formula; space group; functional; remark; result
Cu6AlSi; Pmm2; SevenNet-l3i5 (machine-learned potential); -; "modulus of rigidity (Hill average) 32.74 GPa; VRH-averaged elastic modulus E 91.17 GPa"
InTe; C2/m; PBE+D3(BJ); -; "modulus of rigidity (Hill average) 17.40 GPa; VRH-averaged elastic modulus E 44.03 GPa; ν (Hill average) 0.265"
BaSrHf2O6; P4/mmm; DFT (PBEsol); -; "modulus of rigidity (Hill average) 106.3 GPa; VRH-averaged elastic modulus E 265.0 GPa; C11 360.1 GPa; C12 82.83 GPa; C13 80.59 GPa"
Cd7S5Se2; I-4m2; PET-OMAD-S (machine-learned potential); -; "modulus of rigidity (Hill average) 15.64 GPa; VRH-averaged elastic modulus E 43.02 GPa; C11 84.43 GPa; C12 36.73 GPa; C13 51.33 GPa; C33 68.45 GPa"
InAlN2; P3m1; PET-OMat-S (machine-learned potential); -; "modulus of rigidity (Hill average) 73.46 GPa; VRH-averaged elastic modulus E 189.0 GPa; C11 247.5 GPa; C12 95.26 GPa; C13 88.08 GPa; C33 293.6 GPa"
Sn2GeSiO8; C2; DFT (PBEsol); -; "modulus of rigidity (Hill average) 12.66 GPa; VRH-averaged elastic modulus E 25.17 GPa"
Mg2CdZnSe4; Pm; PET-OMat-S (machine-learned potential); -; "modulus of rigidity (Hill average) 18.34 GPa; VRH-averaged elastic modulus E 48.67 GPa"
Fe3Cu4In; Pmmm; MACE-MPA-0 (machine-learned potential); -; "modulus of rigidity (Hill average) 39.91 GPa; VRH-averaged elastic modulus E 108.3 GPa"
HfPtSi; F-43m; PET-OMat-S (machine-learned potential); -; "modulus of rigidity (Hill average) 74.35 GPa; VRH-averaged elastic modulus E 195.8 GPa; C11 261.2 GPa; C12 136.4 GPa; C44 83.59 GPa; ν (Hill average) 0.317"
In5N2As3; C2; PET-OMat-S+D3(BJ) (machine-learned potential); -; "modulus of rigidity (Hill average) 31.68 GPa; VRH-averaged elastic modulus E 83.14 GPa; ν (Hill average) 0.312; theoretical Vickers hardness (H_v, empirical model) 4.784 GPa; isotropic aggregate V_P 4.354 km/s; shear sound speed (polycrystalline) 2.276 km/s"
Al2NP; R3m; vdW-DF-cx; -; "modulus of rigidity (Hill average) 47.79 GPa; VRH-averaged elastic modulus E 125.0 GPa; C11 163.7 GPa; C12 71.22 GPa; C13 65.97 GPa; C33 256.5 GPa"
Ag2CoSn; Pm; SevenNet-0 (machine-learned potential); doubtful: it relaxed to a cell whose proportions differ from the given one's by over 8%; "modulus of rigidity (Hill average) 12.74 GPa; VRH-averaged elastic modulus E 36.06 GPa; ν (Hill average) 0.416; isotropic aggregate V_P 3.098 km/s; shear sound speed (polycrystalline) 1.177 km/s; Debye temperature Θ_D from the average sound velocity 152.4 K"